DFT results

1. cubic Pd2CoNi (No. 225), at a pressure of 6 GPa: SCAN density of states within about 0.2 eV of the Fermi level 0.693 states/eV per atom, mean Fermi velocity 3.859 10⁵ m/s, spin polarisation near the Fermi level -71.62 %, largest spin moment on one atom 2.159 μB
2. RbLi2Sb (Fm-3m): GGA-PBEsol volume 24.9 Å³ per atom
3. HfSnO4 (Cmmm), +2% uniaxial strain along [010], other dimensions held: MACE-MPA-0 (machine-learned potential) energy relative to the unstrained cell 5.936 meV/atom, uniaxial stress, positive in tension 7.332 GPa
4. rhombohedral sodium lutetium sulfide (No. 166), at the lattice parameters of NaSmS2: r²SCAN calculated smallest direct gap 3.696 eV
5. fcc Fe (Fm-3m): GGA-PBEsol (remark: not the ground state; doubtful) bulk modulus 299 GPa [experimental value: bulk modulus = 127 GPa (fcc, zero-pressure value from linear pressure fit, synchrotron X-ray diffraction)]
6. monoclinic Mo4S4SeTe3 (No. 8), (100) in-plane biaxial strain of +1.6%, no out-of-plane cell relaxation: PBE+D3(BJ) calculated band gap 0.15 eV
7. HfSSe (P3m1): rev-vdW-DF2 formation energy -1.61 eV per atom
8. MnFeCoNi5 (Pmm2), +2.4% biaxial strain in the (001) plane: GGA-PBE density of states within about 0.2 eV of the Fermi level 0.745 states/eV per atom, spin polarisation near the Fermi level -22.70 %, largest spin moment on one atom 3.072 μB